compound & case & functional & remark & activation energy for motion of an equal area of pristine domain wall [eV] \\
\hline
yttrium substituted on the hafnium site at the 180° domain wall on (100) in ferroelectric Pca2_1 HfO₂ & with the tetragonal pattern kept and the polar layers in register, charge -1, defect at (0.5, 0, 0.5) of the non-polar parent's cell, one defect per 51 Å² of wall, wall moving with oxygen staying in its cation tetrahedron & r2SCAN+rVV10 & not checked against measurements; depends on the cell's width & 0.308 \\
vacancy of O at the 180° domain wall on (11-20) in R3c LiNbO3 & the Y wall, charge +2, defect at (0.625, 0.875, 0.25) of the non-polar parent's rhombohedral cell, one defect per 82 Å² of wall & r2SCAN on r2SCAN+rVV10 geometries & not checked against measurements & 0.214 \\
B substituting for Al at the 180° domain wall on (101̄0) in wurtzite AlN & the zigzag inversion boundary IDB*, at +4% biaxial strain across the polar axis, charge 0, one defect per 94 Å² of wall, wall moving held flat & r2SCAN+rVV10 & not checked against measurements & 2.007 \\
Al_Hf–V_O pair at the 180° (100) DW in polar o-phase HfO₂ (Pca2_1) & with the tetragonal pattern reversed and the polar layers in register, charge +1, defect at (0, 0, 0) and (-0.25, -0.25, -0.25) of the non-polar parent's cell, 3-fold O site, one defect per 51 Å² of wall, wall moving with oxygen crossing the cation plane & PBEsol on r2SCAN+rVV10 geometries & not checked against measurements & 0.103 \\
V_O at the 180° (100) domain wall in orthorhombic Pca2_1 ZrO₂ & with the tetragonal pattern kept and the polar layers in register, charge 0, defect at (0.25, 0.75, 0.25) of the non-polar parent's cell, 3-fold O site, one defect per 51 Å² of wall, wall moving with oxygen staying in its cation tetrahedron & HSE06 on r2SCAN+rVV10 geometries & not checked against measurements; depends on the cell's width & 0.210 \\
wurtzite GaN with a V_Ga–O_N pair at the 180° (101̄0) domain boundary & the zigzag inversion boundary IDB*, charge -2, defect at (0.333, 0.667, 0) and (-0.333, 0.333, 0) of the non-polar parent's cell, one defect per 99 Å² of wall, wall moving held flat & LDA on r2SCAN+rVV10 geometries & not checked against measurements & 3.459 \\
a proton bound to O at the 180° domain wall on (100) in polar orthorhombic (Pca21) HfO2 & with the tetragonal pattern kept and the polar layers in register, charge +1, defect at (0.25, 0.75, 0.25) of the non-polar parent's cell, 3-fold O site, one defect per 51 Å² of wall, wall moving with oxygen staying in its cation tetrahedron & PBEsol on r2SCAN+rVV10 geometries & not checked against measurements; depends on the cell's width & 0.321 \\
Y in place of Hf paired with a vacancy of O at the 180° domain wall on (010) in polar orthorhombic (Pca21) Hf0.5Zr0.5O2 & with the tetragonal pattern reversed and the polar layers in register, which is locally Pbca, cations ordered in planes that alternate along c, charge +1, defect at (0, 0, 0) and (0.25, -0.25, 0.25) of the non-polar parent's cell, 3-fold O site, one defect per 53 Å² of wall, wall moving with oxygen crossing the cation plane & r2SCAN+rVV10 & not checked against measurements & 0.743 \\
La_Zr–V_O pair at the 180° (010) DW in polar o-phase ZrO₂ (Pca2_1) & with the tetragonal pattern reversed and the polar layers in register, which is locally Pbca, charge +1, defect at (0, 0, 0) and (0.25, -0.25, 0.25) of the non-polar parent's cell, 3-fold O site, one defect per 54 Å² of wall, wall moving with oxygen crossing the cation plane & LDA on r2SCAN+rVV10 geometries & not checked against measurements & 0.690 \\
fluorine substituted on the oxygen site at the 180° domain wall on (100) in ferroelectric Pca2_1 Hf₀.₅Zr₀.₅O₂ & with the tetragonal pattern reversed and the polar layers in register, cations ordered in planes that alternate along c, charge +1, defect at (0.25, 0.75, 0.25) of the non-polar parent's cell, 3-fold O site, one defect per 51 Å² of wall, wall moving with oxygen crossing the cation plane & HSE06 on r2SCAN+rVV10 geometries & not checked against measurements & 0.106 \\
(Sc_Al, O_N) defect pair at the 180° domain wall parallel to (213̄0) in hexagonal wurtzite AlN & an IDB* with a kink every 2½ cells, whose step moves those kinks, charge +1, defect at (0.333, 0.667, 0) and (0.667, 0.333, 0) of the non-polar parent's cell, one defect per 82 Å² of wall & r2SCAN on r2SCAN+rVV10 geometries & not checked against measurements & 1.027 \\
Mg on the Ti site at the 180° ferroelectric domain wall on the (100) plane in tetragonal PbTiO₃ & with a and b clamped to SrTiO3, charge -2, defect at (0.5, 0.5, 0.5) of the non-polar parent's cell, one defect per 65 Å² of wall, wall moving held flat & r2SCAN on r2SCAN+rVV10 geometries & not checked against measurements & 0.331 \\
C substituting for N at the 180° domain wall on (101̄0) in wurtzite AlN & the zigzag inversion boundary IDB*, at +2% biaxial strain across the polar axis, charge -1, one defect per 93 Å² of wall, wall moving held flat & PBEsol on r2SCAN+rVV10 geometries & not checked against measurements & 2.288 \\
fluorine substituted on the oxygen site at the 180° domain wall on (100) in ferroelectric Pca2_1 HfO₂ & with the tetragonal pattern reversed and the polar layers in register, charge +1, defect at (0.25, 0.75, 0.25) of the non-polar parent's cell, 3-fold O site, one defect per 51 Å² of wall, wall moving with oxygen crossing the cation plane & HSE06 on r2SCAN+rVV10 geometries & not checked against measurements & 0.097 \\
cerium substituted on the hafnium site at the 180° domain wall on (100) in ferroelectric Pca2_1 HfO₂ & with the tetragonal pattern kept and the polar layers in register, charge 0, defect at (0, 0, 0) of the non-polar parent's cell, one defect per 51 Å² of wall, wall moving with oxygen staying in its cation tetrahedron & PBEsol on r2SCAN+rVV10 geometries & not checked against measurements; depends on the cell's width & 0.321 \\
nitrogen substituted on the oxygen site at the 180° domain wall on (010) in ferroelectric Pca2_1 HfO₂ & with the tetragonal pattern kept and the polar layers in register, charge -1, defect at (0.25, 0.75, 0.25) of the non-polar parent's cell, 3-fold O site, one defect per 106 Å² of wall, wall moving with oxygen staying in its cation tetrahedron & LDA on r2SCAN+rVV10 geometries & not checked against measurements & 0.377 \\
lanthanum substituted on the hafnium site at the 180° domain wall on (010) in ferroelectric Pca2_1 Hf₀.₅Zr₀.₅O₂ & with the tetragonal pattern reversed and the polar layers in register, which is locally Pbca, cations ordered in planes that alternate along c, charge -1, defect at (0, 0, 0) of the non-polar parent's cell, one defect per 53 Å² of wall, wall moving with oxygen crossing the cation plane & r2SCAN on r2SCAN+rVV10 geometries & not checked against measurements & 0.774 \\
La substituting for Hf at a (011)-oriented head-to-tail 90° domain wall in ferroelectric orthorhombic HfO₂ (Pca21) & a twin that exchanges b and c, by the operation (a,c,b), charge -1, defect at (0.5, 0.5, 0) of the non-polar parent's cell, one defect per 74 Å² of wall, wall moving with oxygen staying in its cation tetrahedron & r2SCAN on r2SCAN+rVV10 geometries & not checked against measurements & 0.064 \\
(Sc_Ga, O_N) defect pair at the 180° domain wall parallel to (101̄0) in hexagonal wurtzite GaN & the zigzag inversion boundary IDB*, charge +1, defect at (0.333, 0.667, 0) and (0.333, 0.667, -0.5) of the non-polar parent's cell, one defect per 99 Å² of wall, wall moving held flat & r2SCAN+rVV10 & not checked against measurements & 3.439 \\
S substituting for N at the 180° domain wall on (101̄0) in wurtzite AlN & the zigzag inversion boundary IDB*, charge +1, one defect per 93 Å² of wall, wall moving held flat & LDA on r2SCAN+rVV10 geometries & not checked against measurements & 2.976 \\
strontium substituted on the hafnium site at the 180° domain wall on (010) in ferroelectric Pca2_1 HfO₂ & with the tetragonal pattern reversed and the polar layers in register, which is locally Pbca, charge -2, defect at (0, 0, 0) of the non-polar parent's cell, one defect per 106 Å² of wall, wall moving with oxygen crossing the cation plane & r2SCAN on r2SCAN+rVV10 geometries & not checked against measurements & 1.609 \\
O substituting for N at the 180° domain wall on (213̄0) in wurtzite AlN & an IDB* with a kink every 2½ cells, whose step moves those kinks, at -2% biaxial strain across the polar axis, charge +1, one defect per 81 Å² of wall & PBEsol on r2SCAN+rVV10 geometries & not checked against measurements & 1.161 \\
Sn_Nb defect at the (112̄0) 180° domain wall in R3c LiNbO₃ & the Y wall, charge -1, defect at (0, 0, 0) of the non-polar parent's rhombohedral cell, one defect per 82 Å² of wall & PBEsol on r2SCAN+rVV10 geometries & not checked against measurements & 0.172 \\
Ge substituting for Al at the 180° domain wall on (101̄0) in wurtzite AlN & the zigzag inversion boundary IDB*, charge +1, one defect per 93 Å² of wall, wall moving held flat & r2SCAN+rVV10 & not checked against measurements & 3.109 \\
a proton bound to O at the 180° domain wall on (100) in polar orthorhombic (Pca21) ZrO2 & with the tetragonal pattern reversed and the polar layers in register, charge +1, defect at (0.25, 0.25, 0.25) of the non-polar parent's cell, 4-fold O site, one defect per 51 Å² of wall, wall moving with oxygen crossing the cation plane & r2SCAN+rVV10 & not checked against measurements & 0.077 \\
a vacancy of O at the 180° domain wall on (110) in polar orthorhombic (Pca21) Hf0.5Zr0.5O2 & with the tetragonal pattern reversed and the polar layers in register, cations ordered in planes that alternate along c, charge +2, defect at (0.25, 0.25, 0.25) of the non-polar parent's cell, 4-fold O site, one defect per 74 Å² of wall, wall moving with oxygen crossing the cation plane & LDA on r2SCAN+rVV10 geometries & not checked against measurements; depends on the cell's width & 0.257 \\
Al in place of Zr paired with a vacancy of O at the 180° domain wall on (100) in polar orthorhombic (Pca21) ZrO2 & with the tetragonal pattern reversed and the polar layers in register, charge +1, defect at (0, 0, 0) and (0.25, -0.25, -0.25) of the non-polar parent's cell, 3-fold O site, one defect per 51 Å² of wall, wall moving with oxygen crossing the cation plane & PBEsol on r2SCAN+rVV10 geometries & not checked against measurements & 0.086 \\
V_N at a (112̄0) 180° domain wall in wurtzite AlN & the armchair inversion boundary, charge +1, one defect per 107 Å² of wall, wall moving held flat & PBEsol on r2SCAN+rVV10 geometries & not checked against measurements & 1.873 \\
Si substituting for Ga at the 180° domain wall on (101̄0) in wurtzite GaN & the zigzag inversion boundary IDB*, charge +1, one defect per 99 Å² of wall, wall moving held flat & LDA on r2SCAN+rVV10 geometries & not checked against measurements & 3.459 \\
Al_Hf–V_O pair at the 180° (010) DW in polar o-phase Hf₀.₅Zr₀.₅O₂ (Pca2_1) & with the tetragonal pattern reversed and the polar layers in register, which is locally Pbca, cations ordered in planes that alternate along c, charge +1, defect at (0, 0, 0) and (-0.25, -0.25, -0.25) of the non-polar parent's cell, 3-fold O site, one defect per 53 Å² of wall, wall moving with oxygen crossing the cation plane & LDA on r2SCAN+rVV10 geometries & not checked against measurements & 0.766 \\
nitrogen substituted on the oxygen site at the 180° domain wall on (100) in ferroelectric Pca2_1 Hf₀.₅Zr₀.₅O₂ & with the tetragonal pattern kept and the polar layers in register, cations ordered in planes that alternate along c, charge -1, defect at (0.25, 0.75, 0.25) of the non-polar parent's cell, 3-fold O site, one defect per 51 Å² of wall, wall moving with oxygen staying in its cation tetrahedron & PBEsol on r2SCAN+rVV10 geometries & not checked against measurements; depends on the cell's width & 0.294 \\
a proton bound to O at the 180° domain wall on (11-20) in R3c LiTaO3 & the Y wall, charge +1, defect at (0.625, 0.875, 0.25) of the non-polar parent's rhombohedral cell, one defect per 81 Å² of wall & r2SCAN on r2SCAN+rVV10 geometries & not checked against measurements & 0.116 \\